Relaxed structures from a DFT study of interstitial O near the interface of amorphous Hf0.5Zr0.5O2 on amorphous SiO2

They can include metastable forms and reference structures, such as a clean host or a free molecule. Learned potentials proposed many of the starting structures, and made any amorphous part.

A periodic cell (Hf20O151Si35Zr20, charge +2), relaxed in r2SCAN:
226
Lattice="11 0 0 0 11 0 0 0 24.4819" pbc="T T T"
O 7.129 3.779 0.096
Hf 8.003 7.412 0.09
Si 8.031 2.422 0.172
Zr 3.296 10.731 0.266
O 0.783 8.717 0.482
O 1.242 3.298 0.564
O 7.052 1.309 0.906
Hf 4.299 7.569 0.929
O 9.343 2.821 1.092
O 6.197 8.03 1.141
Zr 10.717 4.624 1.156
O 1.597 0.265 1.329
O 9.075 8.838 1.265
Hf 10.789 10.318 1.281
Zr 7.277 10.145 1.385
O 8.675 6.181 1.739
O 4.023 0.853 1.923
O 9.057 0.195 2.018
O 3.421 9.259 1.955
Zr 2.281 2.11 2.087
O 0.664 5.926 2.315
O 4.217 3.341 2.495
O 3.419 6.695 2.538
Hf 5.696 1.94 2.728
O 0.172 9.052 2.944
O 5.943 10.779 2.944
O 0.225 1.6 3.032
O 7.404 3.01 3.011
Hf 9.271 1.945 3.072
O 7.523 8.942 3.139
O 9.815 4.164 3.215
Zr 9.338 8.057 3.192
Hf 7.859 5.001 3.271
Hf 1.673 7.658 3.32
O 1.704 3.581 3.445
Zr 3.793 10.468 3.571
Zr 3.911 4.999 3.679
O 5.925 5.43 3.697
O 2.569 1.006 3.98
O 8.133 0.579 4.402
Zr 0.355 5.008 4.391
O 10.897 7.109 4.444
O 8.332 6.602 4.456
O 5.276 1.698 4.642
O 2.752 8.796 4.592
O 2.158 6.013 4.684
Zr 6.863 9.845 4.746
Hf 1.144 2 5
O 9.986 2.328 5.224
O 9.111 9.093 5.193
O 4.872 10.082 5.221
O 3.875 3.898 5.411
O 7.625 4.337 5.471
O 6.21 8.043 5.539
O 0.304 0.141 5.715
O 4.426 6.292 5.664
Zr 6.469 6.073 5.815
O 1.254 3.865 5.877
Zr 9.275 0.422 5.966
O 10.141 5.291 6.097
Zr 9.699 7.32 6.196
Hf 4.173 8.349 6.183
Hf 4.448 2.197 6.381
Hf 2.727 5.184 6.648
O 2.436 1.628 6.66
Zr 9.042 3.622 6.693
O 7.462 10.341 6.949
O 8.275 1.75 7.129
O 8.018 6.65 7.151
O 0.383 8.037 7.155
Zr 0.914 10.012 7.255
O 2.825 9.793 7.351
O 3.093 7.064 7.5
O 4.981 0.55 7.561
O 5.878 2.956 7.658
O 8.317 9.472 7.702
O 9.569 10.243 7.803
O 3.378 3.699 8.017
O 5.089 8.743 7.962
O 10.943 3.072 8.073
O 1.227 5.501 8.103
O 5.777 5.771 8.17
Zr 6.718 1.136 8.437
Zr 1.789 2.27 8.53
O 0.619 0.492 8.588
O 8.709 4.193 8.633
Hf 1.629 7.391 8.872
Hf 4.06 10.326 9.021
Hf 7.762 6.049 9.074
Hf 5.049 4.061 9.322
Zr 10.792 4.639 9.339
O 9.751 6.489 9.367
Hf 4.875 7.37 9.418
O 3.243 1.21 9.53
O 0.401 8.963 9.588
O 3.151 8.517 9.681
O 6.061 10.497 9.708
O 8.462 1.243 9.76
O 6.909 7.638 9.869
Zr 10.069 10.887 9.919
O 3.756 5.791 9.991
O 5.95 2.241 10.105
O 6.8 4.689 10.331
O 1.356 3.531 10.364
O 1.072 6.29 10.591
Hf 7.943 3.023 10.731
O 9.036 9.296 10.746
O 9.822 3.713 11.037
Zr 10.401 7.704 11.011
O 3.949 3.621 11.067
Zr 7.018 9.373 11.147
O 10.934 0.876 11.27
O 5.063 8.294 11.348
O 3.852 10.559 11.325
Hf 4.112 1.643 11.473
Hf 2.575 5.068 11.549
Hf 0.268 2.656 12.031
O 8.978 6.646 12.018
O 7.402 10.96 12.227
Si 4.149 9.282 12.278
O 2.348 1.893 12.444
O 7.771 2.513 12.577
O 0.34 7.969 12.688
O 5.382 1.531 12.935
Si 6.959 1.217 13.143
O 1.036 4.358 13.061
O 3.483 5.903 13.075
O 7.265 8.206 13.094
O 2.927 8.681 13.131
O 5.256 9.736 13.412
Si 8.4 7.057 13.453
O 0.306 1.913 13.88
Si 1.834 1.424 13.96
O 1.973 10.852 14.076
Si 0.06 7.65 14.247
Si 6.149 8.671 14.248
O 9.655 4.178 14.335
O 7.708 5.865 14.281
O 9.455 7.816 14.428
Si 0.244 4.595 14.527
Si 4.311 6.037 14.458
O 5.332 7.319 14.488
Si 2.321 9.357 14.496
O 7.358 0.925 14.673
O 5.064 4.613 14.678
O 0.447 6.174 14.722
O 2.788 2.172 14.994
O 0.985 8.671 15.072
Si 8.406 4.747 15.242
O 7.01 9.399 15.401
O 3.435 9.334 15.661
O 7.217 3.796 15.827
O 3.446 6.289 15.82
O 0.718 3.905 15.897
Si 7.621 10.873 15.855
Si 5.599 3.913 16.053
O 9.174 10.947 16.335
O 4.936 2.46 16.363
Si 3.387 2.012 16.492
O 9.153 5.413 16.507
O 0.284 1.466 16.939
O 3.072 0.524 17.006
O 6.792 0.296 17.162
Si 0.886 2.975 17.209
Si 3.352 9.954 17.16
O 5.067 4.842 17.29
Si 4.176 6.211 17.28
Si 9.983 0.687 17.545
O 2.488 2.944 17.467
O 5.265 7.385 17.53
O 4.735 9.861 17.906
Si 8.904 5.728 18.067
O 2.337 9.07 18.05
O 7.569 6.557 18.224
O 9.132 1.839 18.338
Si 6.157 10.395 18.322
O 3.06 6.469 18.423
O 0.141 3.518 18.546
O 10.146 6.587 18.613
O 7.009 9.053 18.645
Si 6.417 7.541 18.661
O 10.346 10.596 18.692
O 8.688 4.366 18.9
Si 2.568 7.866 19.124
Si 9.681 3.133 19.159
O 5.986 0.304 19.621
O 1.189 7.592 19.852
Si 10.643 7.243 19.989
O 5.898 7.127 20.147
Si 9.887 10.224 20.205
O 3.612 8.35 20.283
O 9.862 8.618 20.357
O 8.422 10.794 20.569
Si 7.023 0.555 20.806
O 9.706 2.884 20.777
O 7.221 2.14 20.924
O 10.444 6.17 21.203
Si 4.714 7.556 21.165
O 10.929 10.914 21.252
Si 8.394 2.888 21.731
O 3.974 6.277 21.83
O 7.854 4.361 22.109
O 6.316 0.031 22.154
O 5.37 8.538 22.306
Si 0.451 0.336 22.706
O 1.042 1.865 22.712
O 1.061 7.472 22.7
O 5.24 4.21 22.806
Si 10.66 6.59 22.75
O 2.634 4.101 22.89
Si 3.914 5.135 22.988
O 1.744 10.272 23.037
Si 6.092 9.758 23.079
O 8.585 2.094 23.157
Si 6.728 4.651 23.242
O 9.44 7.473 23.264
Si 2.011 2.8 23.625
O 6.789 6.191 23.632
Si 1.607 8.665 23.604
O 10.751 5.358 23.831
O 7.481 9.355 23.833
O 10.456 0.052 23.925
O 3.19 8.599 23.991
O 3.106 1.804 24.3
O 3.939 5.893 24.416
O 5.267 10.297 24.399

A periodic cell (Hf20O151Si35Zr20, charge +2), relaxed in r2SCAN:
226
Lattice="11 0 0 0 11 0 0 0 24.4819" pbc="T T T"
O 7.047 3.77 0.124
Si 8.005 2.455 0.218
Hf 7.981 7.423 0.154
Zr 3.25 10.872 0.265
O 1.175 3.361 0.553
O 0.898 8.643 0.668
Hf 4.333 7.607 0.918
O 7.037 1.33 0.97
O 9.312 2.892 1.125
Zr 10.585 4.712 1.093
Hf 10.724 10.401 1.184
O 1.472 0.401 1.315
O 6.224 8.102 1.277
O 8.974 8.854 1.406
O 8.677 5.954 1.514
Zr 7.234 10.156 1.485
O 3.931 0.951 1.916
O 3.279 9.329 1.878
O 9.161 0.325 2.018
Zr 2.317 2.347 2.135
O 0.643 6.091 2.133
O 3.401 6.823 2.516
O 4.363 3.368 2.586
Hf 5.741 1.966 2.739
Hf 1.495 7.926 2.743
O 5.779 10.832 2.848
O 0.067 9.354 2.94
O 0.385 2.013 3.144
O 7.456 3.034 3.061
Hf 9.323 2.035 3.163
O 2.083 4.128 3.177
O 9.897 4.266 3.24
Hf 7.915 5.046 3.217
O 7.484 9.246 3.418
Zr 9.298 8.405 3.463
Zr 3.615 10.51 3.512
O 6.017 5.459 3.583
Zr 3.958 5.157 3.717
O 2.605 1.194 4.025
Zr 0.557 5.166 4.206
O 10.963 7.19 4.266
O 2.365 8.924 4.327
O 8.19 0.685 4.364
O 8.337 6.714 4.409
O 5.379 1.446 4.726
Zr 6.562 10.371 4.846
O 2.321 6.163 4.985
O 4.629 9.701 5.048
Hf 1.073 1.887 5.141
O 9.97 2.301 5.261
O 4.747 6.724 5.305
O 9.434 9.118 5.376
O 4.092 4.059 5.513
O 7.652 4.419 5.465
O 1.317 3.819 5.655
O 0.3 0.138 5.807
Zr 6.623 6.211 5.774
O 6.74 8.372 5.83
O 10.313 5.277 5.931
Hf 3.475 8.16 5.879
Zr 9.195 0.38 6.122
Zr 9.904 7.246 6.185
Hf 4.445 2.214 6.396
Zr 9.114 3.675 6.624
O 2.462 1.652 6.723
Hf 2.617 4.992 6.729
O 7.277 10.757 6.692
O 8.252 6.533 7.147
O 0.576 7.892 7.147
O 8.402 1.873 7.244
O 6.499 8.324 7.208
O 2.765 9.623 7.301
Zr 0.762 9.959 7.352
O 4.88 0.505 7.487
O 3.19 6.824 7.502
O 5.06 8.533 7.545
O 5.902 2.846 7.666
O 9.756 10.308 7.848
O 0.06 3.009 8.039
O 3.413 3.61 8.081
O 1.199 5.414 8.148
O 5.853 5.686 8.133
Zr 6.776 0.999 8.287
O 8.813 4.15 8.608
Zr 1.815 2.161 8.658
O 0.93 0.344 8.806
Hf 1.702 7.294 8.893
Hf 4.022 10.358 8.935
Hf 7.823 5.955 9.056
Hf 5.107 3.948 9.342
Hf 4.908 7.255 9.348
Zr 10.795 4.529 9.396
O 9.793 6.389 9.443
O 3.289 8.467 9.533
O 6.013 10.289 9.533
O 3.384 1.182 9.576
O 0.456 8.82 9.578
O 8.405 1.096 9.734
O 6.911 7.559 9.8
Zr 10.038 10.779 9.839
O 3.837 5.744 10.032
O 5.957 2.144 10.132
O 6.869 4.583 10.299
O 1.369 3.448 10.411
O 1.151 6.231 10.621
Hf 7.947 2.871 10.707
O 9.044 9.208 10.74
Zr 10.438 7.636 11.028
O 3.977 3.562 11.091
O 9.817 3.618 11.051
Zr 7.005 9.285 11.081
O 10.844 0.862 11.218
O 5.084 8.202 11.342
O 3.903 10.491 11.328
Hf 4.166 1.581 11.511
Hf 2.598 4.987 11.597
O 9.02 6.587 12.046
Hf 0.258 2.554 12.065
O 7.285 10.9 12.136
Si 4.191 9.21 12.278
O 2.36 1.826 12.447
O 7.802 2.412 12.566
O 0.378 7.937 12.698
O 5.388 1.505 13.017
Si 6.957 1.139 13.13
O 1.05 4.297 13.082
O 3.493 5.842 13.111
O 7.294 8.163 13.082
O 2.963 8.619 13.14
O 5.27 9.669 13.435
Si 8.433 7.024 13.467
O 0.335 1.816 13.912
Si 1.878 1.373 13.975
O 2.075 10.81 14.109
Si 6.181 8.608 14.248
O 7.736 5.837 14.3
Si 0.092 7.625 14.256
O 9.674 4.133 14.367
O 9.486 7.797 14.436
Si 0.264 4.562 14.54
Si 4.331 5.989 14.485
O 5.367 7.255 14.495
Si 2.382 9.302 14.513
O 7.423 0.806 14.627
O 5.08 4.566 14.709
O 0.464 6.142 14.724
O 2.811 2.168 14.999
O 1.029 8.638 15.08
Si 8.424 4.717 15.262
O 7.044 9.314 15.414
O 3.485 9.266 15.693
O 3.471 6.26 15.848
O 7.238 3.762 15.852
O 0.739 3.893 15.921
Si 7.638 10.799 15.851
Si 5.62 3.884 16.088
O 4.949 2.437 16.406
O 9.175 10.921 16.361
Si 3.398 1.987 16.499
O 9.159 5.403 16.523
O 0.277 1.464 16.944
O 3.077 0.487 16.977
O 6.765 0.253 17.119
Si 0.896 2.959 17.231
Si 3.369 9.924 17.175
O 5.101 4.832 17.318
Si 4.204 6.199 17.306
O 2.497 2.904 17.489
O 5.285 7.383 17.549
Si 9.981 0.688 17.552
O 4.719 9.87 17.99
Si 8.919 5.732 18.08
O 2.336 9.05 18.057
O 7.588 6.562 18.267
Si 6.166 10.398 18.332
O 9.138 1.834 18.372
O 3.09 6.463 18.454
O 0.157 3.496 18.578
O 10.168 6.602 18.599
Si 6.429 7.547 18.687
O 7.021 9.06 18.666
O 10.356 10.589 18.681
O 8.712 4.374 18.921
Si 2.581 7.862 19.144
Si 9.69 3.132 19.191
O 6.057 0.344 19.611
O 1.204 7.582 19.879
Si 10.647 7.269 19.976
O 5.898 7.144 20.172
Si 9.916 10.244 20.198
O 3.616 8.374 20.3
O 9.869 8.641 20.35
O 8.478 10.844 20.617
Si 7.06 0.582 20.826
O 9.695 2.916 20.819
O 7.222 2.17 20.969
O 10.397 6.223 21.199
Si 4.716 7.586 21.189
O 0.024 10.919 21.188
Si 8.384 2.931 21.779
O 3.95 6.319 21.852
O 6.332 0.04 22.158
O 7.829 4.4 22.17
O 5.385 8.557 22.333
Si 0.427 0.333 22.678
O 1.001 1.863 22.748
Si 10.592 6.636 22.743
O 5.202 4.247 22.816
O 0.982 7.536 22.764
O 2.579 4.158 22.887
Si 3.877 5.171 23.001
Si 6.08 9.794 23.112
O 1.69 10.272 23.142
O 8.573 2.133 23.207
Si 6.682 4.682 23.29
O 9.4 7.531 23.31
Si 1.945 2.863 23.634
O 10.691 5.355 23.743
O 6.725 6.225 23.703
Si 1.627 8.653 23.684
O 10.34 10.96 23.79
O 7.44 9.397 23.916
O 3.207 8.593 23.974
O 3.09 1.907 24.286
O 3.926 5.924 24.437
O 5.193 10.33 24.392

A periodic cell (Hf20O151Si35Zr20, charge +2), relaxed in r2SCAN:
226
Lattice="11 0 0 0 11 0 0 0 24.4819" pbc="T T T"
O 7.147 3.822 0.099
Hf 8.012 7.429 0.107
Si 8.044 2.459 0.174
Zr 3.311 10.786 0.217
O 0.758 8.771 0.475
O 1.246 3.314 0.562
O 7.047 1.349 0.879
Hf 4.299 7.61 0.908
O 9.348 2.85 1.108
O 6.2 8.06 1.129
Zr 10.718 4.638 1.16
O 1.627 0.283 1.309
O 9.059 8.864 1.289
Zr 7.279 10.181 1.343
Hf 10.798 10.377 1.314
O 8.7 6.189 1.755
O 4.015 0.915 1.898
O 3.434 9.301 1.917
O 9.027 0.214 2.017
Zr 2.261 2.13 2.089
O 0.707 5.893 2.333
O 4.187 3.407 2.546
O 3.424 6.755 2.538
Hf 5.674 2.01 2.714
O 0.175 9.056 2.935
O 5.943 10.867 2.865
O 0.206 1.525 3
O 7.403 3.033 3.008
Hf 9.271 1.949 3.107
O 9.828 4.16 3.246
Zr 9.331 8.119 3.228
O 7.48 8.965 3.159
Hf 7.896 5.014 3.273
Hf 1.666 7.67 3.348
O 1.637 3.527 3.479
Zr 3.752 10.485 3.515
O 5.982 5.426 3.641
Zr 3.998 5.117 3.702
O 2.554 1.015 3.956
O 8.154 0.64 4.401
Zr 0.389 4.99 4.388
O 10.89 7.082 4.425
O 8.281 6.638 4.51
O 5.252 1.679 4.64
O 2.656 8.879 4.597
Zr 6.859 10.088 4.62
O 2.223 6.02 4.734
Hf 1.136 1.963 5.02
O 9.233 9.131 5.149
O 4.886 9.959 5.082
O 10.011 2.296 5.242
O 4.723 6.748 5.377
O 4.105 4.129 5.527
O 7.597 4.32 5.513
O 0.361 0.128 5.732
O 1.286 3.851 5.887
Zr 6.562 6.068 5.877
Zr 9.322 0.283 6.044
O 6.585 8.332 6.019
O 10.148 5.256 6.078
Zr 9.743 7.308 6.205
Hf 4.08 8.466 6.246
Hf 4.47 2.24 6.404
O 2.481 1.674 6.633
Zr 9.049 3.548 6.697
Hf 2.663 5.118 6.704
O 7.343 10.356 6.766
O 8.238 1.677 7.092
O 0.435 7.947 7.148
O 7.409 8.949 7.064
O 8.107 6.563 7.192
Zr 0.839 9.98 7.301
O 3.112 6.986 7.432
O 2.807 9.773 7.398
O 4.94 0.55 7.536
O 5.905 2.933 7.695
O 9.793 10.297 7.767
O 3.406 3.671 8.03
O 5.027 8.742 8.011
O 10.948 2.991 8.07
O 1.232 5.432 8.148
O 5.806 5.757 8.134
Zr 6.703 1.087 8.429
Zr 1.817 2.216 8.573
O 8.716 4.127 8.639
O 0.904 0.413 8.736
Hf 1.661 7.341 8.883
Hf 7.786 6.002 9.114
Hf 4.019 10.324 9.052
Hf 5.06 4.027 9.342
Zr 10.782 4.564 9.358
O 9.764 6.416 9.402
Hf 4.89 7.348 9.441
O 3.364 1.262 9.556
O 0.42 8.878 9.571
O 8.447 1.2 9.723
O 3.152 8.466 9.703
O 6.056 10.465 9.691
Zr 10.066 10.83 9.79
O 6.919 7.605 9.866
O 3.764 5.763 9.979
O 5.97 2.212 10.125
O 6.809 4.655 10.338
O 1.366 3.48 10.364
O 1.089 6.259 10.607
Hf 7.953 2.963 10.715
O 9.048 9.275 10.704
O 9.828 3.679 11.044
Zr 10.417 7.678 11.008
O 3.969 3.612 11.101
Zr 7.043 9.357 11.13
O 10.869 0.866 11.195
O 3.846 10.54 11.331
O 5.08 8.284 11.357
Hf 4.135 1.634 11.501
Hf 2.566 5.036 11.566
Hf 0.262 2.577 12.021
O 8.976 6.64 12.017
O 7.387 10.934 12.22
Si 4.158 9.267 12.288
O 2.345 1.85 12.442
O 7.805 2.477 12.57
O 0.344 7.972 12.685
O 5.405 1.523 12.966
O 1.037 4.318 13.05
Si 6.981 1.196 13.148
O 3.478 5.891 13.075
O 7.271 8.205 13.091
O 2.939 8.656 13.141
O 5.25 9.73 13.431
Si 8.404 7.053 13.454
O 0.304 1.858 13.878
Si 1.84 1.396 13.964
O 2.004 10.83 14.101
Si 0.067 7.639 14.242
Si 6.154 8.661 14.248
O 9.651 4.164 14.335
O 7.711 5.862 14.281
O 9.463 7.808 14.428
Si 0.244 4.575 14.507
Si 4.311 6.029 14.454
O 5.338 7.306 14.478
Si 2.339 9.329 14.51
O 7.404 0.898 14.668
O 5.064 4.606 14.677
O 0.451 6.155 14.693
O 2.788 2.172 14.986
O 0.998 8.645 15.078
Si 8.409 4.744 15.242
O 7.017 9.377 15.406
O 3.449 9.306 15.681
O 7.219 3.796 15.83
O 3.447 6.287 15.815
O 0.718 3.891 15.881
Si 7.626 10.851 15.859
Si 5.6 3.915 16.054
O 4.933 2.465 16.367
O 9.168 10.919 16.371
Si 3.385 2.011 16.485
O 9.157 5.418 16.503
O 0.276 1.461 16.939
O 3.075 0.519 16.988
O 6.759 0.293 17.135
Si 0.88 2.971 17.199
Si 3.348 9.951 17.168
O 5.072 4.851 17.288
Si 4.18 6.22 17.273
O 2.481 2.936 17.463
O 5.267 7.398 17.514
Si 9.984 0.682 17.559
O 4.712 9.868 17.952
Si 8.9 5.736 18.062
O 2.318 9.077 18.053
O 7.57 6.573 18.214
O 9.127 1.837 18.345
Si 6.146 10.41 18.319
O 3.067 6.481 18.419
O 0.131 3.524 18.53
O 10.139 6.59 18.623
Si 6.416 7.558 18.647
O 7.007 9.071 18.637
O 10.364 10.606 18.713
O 8.675 4.37 18.888
Si 2.562 7.872 19.123
Si 9.674 3.142 19.151
O 5.997 0.342 19.604
O 1.188 7.583 19.853
Si 10.641 7.247 19.997
O 5.894 7.146 20.133
Si 9.886 10.233 20.218
O 3.604 8.364 20.281
O 9.868 8.627 20.369
O 8.417 10.8 20.565
Si 7.028 0.577 20.797
O 9.707 2.912 20.772
O 7.229 2.159 20.931
O 10.444 6.182 21.218
Si 4.713 7.572 21.154
O 10.905 10.934 21.277
Si 8.399 2.92 21.73
O 3.979 6.291 21.82
O 6.31 0.044 22.137
O 7.846 4.39 22.102
O 5.37 8.55 22.299
Si 0.434 0.377 22.721
O 1.02 1.907 22.706
O 1.056 7.51 22.704
O 5.239 4.235 22.824
Si 10.665 6.616 22.76
O 2.625 4.139 22.883
Si 3.912 5.162 22.987
O 1.735 10.318 23.036
Si 6.101 9.769 23.061
O 8.604 2.138 23.159
Si 6.731 4.683 23.244
O 9.441 7.492 23.277
Si 2.005 2.833 23.61
O 6.792 6.223 23.634
Si 1.592 8.711 23.606
O 10.764 5.385 23.842
O 7.492 9.37 23.812
O 10.455 0.106 23.957
O 3.18 8.641 23.975
O 3.115 1.833 24.248
O 3.93 5.929 24.411
O 5.281 10.314 24.384

A periodic cell (Hf20O151Si35Zr20, charge +1, net moment 1 μB), relaxed in r2SCAN:
226
Lattice="11 0 0 0 11 0 0 0 24.4819" pbc="T T T"
Hf 7.985 7.412 0.041
O 7.101 3.747 0.086
Si 8.011 2.392 0.181
Zr 3.272 10.709 0.256
O 0.732 8.705 0.359
O 1.231 3.254 0.583
O 7.028 1.283 0.922
Hf 4.319 7.564 0.933
O 9.326 2.806 1.078
Zr 10.671 4.585 1.11
O 6.227 8.023 1.212
O 9.066 8.819 1.198
Hf 10.782 10.284 1.229
O 1.574 0.244 1.318
Zr 7.313 10.123 1.471
O 8.683 6.173 1.708
O 3.981 0.83 1.932
O 3.388 9.214 1.926
O 9.09 0.203 1.958
Zr 2.25 2.072 2.131
O 0.721 5.791 2.265
O 4.192 3.319 2.51
O 3.438 6.658 2.521
Hf 5.679 1.923 2.717
O 0.224 8.938 2.808
O 0.237 1.601 3.044
O 7.383 3.013 2.981
Zr 9.354 7.948 3.047
O 5.896 10.754 2.951
Hf 9.274 1.916 3.116
O 9.797 4.165 3.182
Hf 7.833 4.981 3.295
Hf 1.698 7.591 3.299
O 7.725 9.107 3.275
O 1.739 3.519 3.594
Zr 3.737 10.419 3.562
Zr 3.93 4.986 3.705
O 5.915 5.474 3.677
O 2.529 0.947 3.989
Zr 0.359 4.942 4.347
O 10.937 6.985 4.325
O 8.223 0.633 4.376
O 8.325 6.671 4.428
O 5.333 1.702 4.642
O 2.738 8.746 4.569
O 2.18 5.947 4.699
O 9.793 9.031 4.909
Zr 6.754 10.071 4.861
Hf 1.109 1.904 5.066
O 10.006 2.428 5.224
O 4.718 10.177 5.278
O 3.89 3.906 5.437
O 7.627 4.415 5.407
O 6.133 8.154 5.503
O 4.437 6.33 5.678
O 0.246 0.192 5.765
Zr 6.497 6.21 5.798
O 8.664 9.26 5.795
O 1.29 3.835 5.967
O 10.223 5.31 6.067
Zr 9.799 7.32 6.138
Zr 9.143 0.461 6.184
Hf 4.136 8.413 6.231
Hf 4.479 2.185 6.389
Zr 9.044 3.699 6.645
O 2.465 1.634 6.663
Hf 2.825 5.234 6.696
O 7.157 10.864 6.721
O 8.078 6.678 7.119
O 0.415 8.048 7.157
O 8.402 1.922 7.304
Zr 0.789 10.098 7.335
O 2.744 9.71 7.461
O 3.214 7.054 7.601
O 4.828 0.605 7.658
O 5.914 2.928 7.655
O 0.081 3.182 7.868
O 9.765 10.415 7.864
O 3.441 3.735 8.028
O 5.093 8.802 7.984
O 1.268 5.57 8.064
O 5.829 5.794 8.148
Zr 6.729 1.045 8.357
Zr 1.89 2.27 8.583
O 8.836 4.273 8.597
O 0.857 0.548 8.767
Hf 1.657 7.47 8.855
Hf 7.799 6.076 9.045
Hf 4.015 10.349 9.067
Hf 5.104 4.048 9.348
Zr 10.84 4.709 9.309
O 9.793 6.533 9.372
Hf 4.899 7.39 9.411
O 3.324 1.294 9.616
O 0.42 8.987 9.626
O 6.059 10.493 9.716
O 8.415 1.204 9.78
O 3.175 8.503 9.766
O 6.938 7.653 9.86
Zr 10.059 10.865 9.854
O 3.843 5.786 10.027
O 5.946 2.264 10.16
O 1.375 3.557 10.325
O 6.875 4.681 10.282
O 1.105 6.304 10.547
Hf 7.968 2.977 10.713
O 9.055 9.303 10.777
O 9.852 3.725 10.977
Zr 10.42 7.721 11.014
O 3.968 3.651 11.117
Zr 7.035 9.392 11.133
O 10.857 0.924 11.258
O 5.105 8.31 11.371
O 3.883 10.588 11.358
Hf 4.188 1.681 11.509
Hf 2.608 5.102 11.549
Hf 0.285 2.659 11.987
O 8.983 6.652 12.004
Si 4.172 9.295 12.287
O 7.383 10.948 12.27
O 2.363 1.895 12.435
O 7.825 2.503 12.574
O 0.386 7.887 12.695
O 5.424 1.571 13.015
O 1.054 4.385 13.051
O 3.499 5.941 13.087
O 7.274 8.212 13.102
O 2.925 8.703 13.114
Si 6.997 1.23 13.171
Si 8.406 7.056 13.438
O 5.245 9.739 13.458
Si 1.831 1.435 13.937
O 0.318 1.965 13.87
O 1.908 10.857 14.071
O 9.664 4.173 14.33
O 7.713 5.858 14.262
Si 0.076 7.61 14.253
Si 6.168 8.681 14.258
O 9.471 7.797 14.418
Si 0.26 4.571 14.516
Si 4.327 6.054 14.467
O 5.36 7.325 14.528
Si 2.3 9.368 14.471
O 7.417 0.945 14.701
O 5.066 4.619 14.678
O 0.451 6.147 14.773
O 2.8 2.142 14.992
O 0.988 8.652 15.067
Si 8.412 4.744 15.222
O 7.038 9.408 15.409
O 3.418 9.359 15.632
O 7.224 3.792 15.812
O 3.459 6.292 15.832
O 0.718 3.883 15.9
Si 7.673 10.871 15.859
Si 5.608 3.905 16.04
O 9.234 10.931 16.317
O 4.954 2.449 16.352
Si 3.403 2.003 16.485
O 9.143 5.413 16.496
O 3.094 0.528 17.04
O 0.327 1.447 16.955
Si 3.379 9.956 17.134
O 6.888 0.284 17.201
Si 0.91 2.965 17.212
O 5.076 4.823 17.288
Si 4.184 6.19 17.289
Si 10.019 0.669 17.54
O 2.515 2.951 17.458
O 5.269 7.36 17.566
O 4.8 9.849 17.805
O 2.389 9.066 18.046
Si 8.915 5.713 18.058
O 9.168 1.821 18.337
O 7.571 6.52 18.254
Si 6.194 10.368 18.314
O 3.062 6.446 18.43
O 0.173 3.496 18.562
O 10.153 6.592 18.582
Si 6.425 7.51 18.689
O 7.021 9.019 18.671
O 10.353 10.564 18.682
O 8.723 4.349 18.892
Si 2.586 7.856 19.115
Si 9.708 3.114 19.165
O 5.974 0.256 19.623
O 1.19 7.609 19.82
Si 10.65 7.237 19.964
O 5.906 7.096 20.174
Si 9.889 10.209 20.195
O 3.627 8.334 20.279
O 9.862 8.603 20.356
O 8.423 10.778 20.562
Si 7.017 0.529 20.803
O 9.7 2.864 20.784
O 7.217 2.116 20.903
O 10.451 6.146 21.159
Si 4.715 7.538 21.179
O 10.942 10.914 21.217
Si 8.38 2.861 21.731
O 3.959 6.264 21.835
O 7.838 4.335 22.105
O 6.312 0.02 22.157
O 5.37 8.526 22.311
O 1.072 7.441 22.631
Si 0.472 0.328 22.673
O 1.053 1.861 22.694
Si 10.671 6.559 22.71
O 5.223 4.19 22.788
O 2.622 4.094 22.917
Si 3.905 5.123 22.997
O 1.768 10.261 22.982
Si 6.078 9.754 23.093
O 8.549 2.062 23.155
Si 6.709 4.624 23.238
O 9.434 7.422 23.226
Si 1.617 8.642 23.533
Si 2.01 2.779 23.641
O 6.762 6.167 23.626
O 10.766 5.321 23.778
O 7.459 9.341 23.84
O 10.468 0.046 23.878
O 3.183 8.564 23.969
O 3.108 1.773 24.284
O 3.959 5.885 24.418
O 5.229 10.269 24.395
